Computed values

DFT-PBE gives Ca4GdMg4 [I4/mmm] a bulk modulus B_0 of 26 GPa.